First-principles data

CaCdSe2 (R-3m); r2SCANh; calculated minimum direct energy gap: 2.90 eV; ρ$_{calc}$: 5.27 g/cm^3; formation energy with respect to competing phases: 80 meV atom⁻¹